First-principles data

[r²SCAN] amorphous Ga2O3, Ga atom (bonded to 5 O; 3.68 Å from the defect) at interstitial H (charge -1; as H on metal; nearest metals Ga at 1.6 Å, Ga at 2.0 Å, Ga at 2.7 Å, Ga at 2.9 Å and Ga at 2.9 Å) (remark: not checked against measurements; a learned potential made the glass; usually not the lowest form at this charge; without the cell's charged background, about 0.2 eV higher per unit of positive charge; with the core hole its sign may differ): Ga 1s XPS binding energy shift (initial-state approximation) referenced to the mean of all Ga sites in the defect-free film = -0.04 eV, initial-state ΔBE(Ga 1s) vs. the same atom without the defect = -0.09 eV
[r²SCAN] amorphous GaZnO_x (Ga/Zn = 5/1), Ga atom (bonded to 4 O; 3.00 Å from the defect) at an O vacancy with one H 2.4 Å away (charge -1; as H on metal; the missing O was bonded to 3 Ga; the metals nearest to the vacant site are Ga at 1.5 Å, Ga at 1.7 Å, Ga at 2.1 Å, Ga at 3.1 Å and Zn at 3.4 Å) (remark: not checked against measurements; a learned potential made the glass; metals trap two of the electrons; without the cell's charged background, about 0.2 eV higher per unit of positive charge; with the core hole its sign may differ): Ga 1s XPS binding energy shift (initial-state approximation) referenced to the mean of all Ga sites in the defect-free film = -0.38 eV, initial-state ΔBE(Ga 1s) vs. the same atom without the defect = -0.06 eV
[r²SCAN] a-In–Ga–Zn–O with cation ratio In:Ga:Zn = 2:3:1, Ga atom (neighbours O at 1.80, 1.89 and 1.92 Å; H at 1.59 and 2.01 Å; nearest metal Ga at 2.91 Å; 1.59 Å from the defect) at an O vacancy holding two H (charge 0; as two H on metals; the missing O was bonded to 2 In and 1 Ga; nearest metals Ga at 1.8 Å, In at 2.1 Å, In at 2.5 Å, Ga at 3.0 Å and Zn at 3.0 Å) (remark: not checked against measurements; a learned potential made the glass; with the core hole its sign may differ): Ga 1s XPS binding energy shift (initial-state approximation) referenced to the mean of all Ga sites in the defect-free film = 0.33 eV, initial-state ΔBE(Ga 1s) vs. the same atom without the defect = 0.46 eV
[r²SCAN] amorphous InGaO_x (In/Ga = 1/2), Ga atom (bonded to 5 O; 2.62 Å from the defect) at an O vacancy with one H 3.6 Å away (charge -1; as H on metal; the missing O was bonded to 1 In and 2 Ga; the metals nearest to the vacant site are In at 1.5 Å, Ga at 1.7 Å, In at 2.5 Å, Ga at 3.0 Å and Ga at 3.3 Å) (remark: not checked against measurements; a learned potential made the glass; metals trap two of the electrons, and in HSE06 such forms are almost never as stable as charge +1; without the cell's charged background, about 0.2 eV higher per unit of positive charge; with the core hole its sign may differ): Ga 1s XPS binding energy shift (initial-state approximation) referenced to the mean of all Ga sites in the defect-free film = -0.04 eV, initial-state ΔBE(Ga 1s) vs. the same atom without the defect = -0.06 eV
[r²SCAN] a-In–Ga–Zn–O with cation ratio In:Ga:Zn = 1:2:1, Ga atom (bonded to 4 O; 3.65 Å from the defect) at an O vacancy holding one H (charge -1; as H on metal; the missing O was bonded to 2 In and 1 Ga; nearest metals Zn at 1.6 Å, Ga at 1.7 Å, In at 2.3 Å, In at 2.5 Å and In at 3.7 Å) (remark: not checked against measurements; a learned potential made the glass; metals trap two of the electrons, and in HSE06 such forms are almost never as stable as charge +1; without the cell's charged background, about 0.2 eV higher per unit of positive charge; with the core hole its sign may differ): Ga 1s XPS binding energy shift (initial-state approximation) referenced to the mean of all Ga sites in the defect-free film = -0.47 eV, initial-state ΔBE(Ga 1s) vs. the same atom without the defect = -0.16 eV
[r²SCAN] a-In–Ga–Zn–O with cation ratio In:Ga:Zn = 1:4:1, Ga atom (neighbours O at 1.83, 1.85, 1.87 and 1.91 Å; nearest metal Ga at 3.19 Å; 2.42 Å from the defect) at interstitial H (charge +1; as a hydroxyl; nearest metals Ga at 2.3 Å, Zn at 2.3 Å, Ga at 2.4 Å, Ga at 2.5 Å and In at 2.8 Å) (remark: not checked against measurements; a learned potential made the glass; without the cell's charged background, about 0.2 eV higher per unit of positive charge; with the core hole its sign may differ): Ga 1s XPS binding energy shift (initial-state approximation) referenced to the mean of all Ga sites in the defect-free film = 0.48 eV, initial-state ΔBE(Ga 1s) vs. the same atom without the defect = 0.52 eV
[r²SCAN] amorphous InGaO_x (In/Ga = 1/5), Ga atom (bonded to 5 O; 3.51 Å from the defect) at an O vacancy with one H 4.1 Å away (charge +1; as H on metal; the missing O was bonded to 3 Ga; the metals nearest to the vacant site are Ga at 2.2 Å, Ga at 2.6 Å, Ga at 2.9 Å, Ga at 3.1 Å and Ga at 3.1 Å) (remark: not checked against measurements; a learned potential made the glass; without the cell's charged background, about 0.2 eV higher per unit of positive charge; with the core hole its sign may differ): Ga 1s XPS binding energy shift (initial-state approximation) referenced to the mean of all Ga sites in the defect-free film = -0.22 eV, initial-state ΔBE(Ga 1s) vs. the same atom without the defect = -0.35 eV